We ran binary-encounter-Bethe (BEB) theory on G0W0 levels//ωB97X-D3(BJ) on gaseous Zn(OEt)2 (name: diethoxozinc) (remark: this method missed its lab check) and found that its peak total electron-impact ionization cross section is 17.8 Å².
We ran ωB97X-D3(BJ) on the product complex of the gas-phase protolysis Ta((CH3)3CN)(N(CH3)2)3 + CH3CH(CH3)OH → Ta(CH3CH(CH3)O)((CH3)3CN)(N(CH3)2)2 + HN(CH3)2 (in the singlet electronic state) and found that its entropy at 298 K and 1 bar relative to the separated reactants is -195.2 J/(mol K) and its total Hirshfeld charge on the first reactant's atoms is 0.09 e.